Simulation summary

Q: What does r2SCAN give for W segregated at the Σ7 (321)[-111] symmetric tilt grain boundary in fcc Ir (optimal segregation site, A = 0.83 nm² per solute atom)?
A: The shortest W–Ir interatomic distance involving the solute is 2.60 Å, the Bader charge on the W solute atom is 1.36 e and the atomic volume of the W solute (Voronoi) is 13.9 Å^3.